NiCuAl2 [P4/mmm], (110) surface, 6.2 Å film | DFT-PBE | E_vac − EF 4.72 eV
ordered Ta0.5Nb0.5N(100) slab [Imm2, orthorhombic], 7.4-Å-thick slab | DFT-r2SCAN | E_vac − EF 4.37 eV
Ti2NiSn(100) slab [Ama2, orthorhombic], 9.1-Å-thick slab | DFT-r2SCAN | E_vac − EF 4.21 eV
B2 CoFe(110) slab, 11.9-Å-thick slab | DFT (LDA) | E_vac − EF 4.95 eV
WC-type NbN(11-20) slab [P-6m2, hexagonal], 4.4-Å-thick slab | DFT-PBEsol | E_vac − EF 3.88 eV; vs measured: NbN (phase not stated): work function 3.92 eV
CoPtSi2(010) slab [Pmc2_1, orthorhombic], 5.9-Å-thick slab | DFT-PBEsol | E_vac − EF 4.79 eV
RhCuAl4 [I422], (100) surface, 9.0 Å film | DFT-PBE | E_vac − EF 4.34 eV
HfTiGeSi3, (100) film, about 9 Å thick (on the ordered crystal's own axes), with Pd for the outermost Ge | DFT-PBE | E_vac − EF 4.10 eV
CdI2-type FeBr2 [P-3m1, trigonal], isolated sheet, 1-layer slab | DFT (LDA) | E_vac − EF 5.13 eV
AgGaSeTe(010) slab [Cm, monoclinic], 7.9-Å-thick slab | DFT-PBEsol (remark: doubtful: the cells may differ in a second way, such as a distortion that only some of them made, so their differences needn't come from the stated change) | E_vac − EF 4.35 eV
Heusler MnNi2Sb(110) slab, 8.4-Å-thick slab | DFT-PBEsol | E_vac − EF 4.47 eV
ordered W0.5Mo0.5O2(010) slab [Cmmm, orthorhombic], 3.5-Å-thick slab | DFT-PBEsol | E_vac − EF 5.55 eV
TiSSe [P63mc], sheet, 1 layer | DFT (LDA) | E_vac − EF 5.71 eV
NaCu4Sb2 [R-3m], (11-20) surface, 6.4 Å film | DFT-r2SCAN | E_vac − EF 3.97 eV
ZrNi, (001) thin film, ~8 Å thick | DFT-PBE | E_vac − EF 3.89 eV
GeSe2 [P-3m1, trigonal], isolated sheet, 2-layer stack | optB88-vdW (remark: doubtful) | E_vac − EF 5.95 eV